Computed values

formula, case, functional, remark, sum of the two in-plane components of the infrared intensity per cell [km/mol]
α-cristobalite SiO2(101) with 4.9 single silanols per nm², "band of the rock of CH3 bonded to Si (mixed with the antisymmetric Si-C stretch of CH3 bonded to Si; the 2nd highest in wavenumber of 3 such; 2 modes per cell) at the reacting site before the step O-SiMe3* + Sn(NMe2)4 → O-Sn(NMe2)3* + SiMe3(NMe2) (earlier: SiMe3(NMe2) binds at O-H and loses NMe2 as HNMe2), 1.6 nm² cell", DFT-PBEsol, "not checked against measurements; rough, from few k-points", 86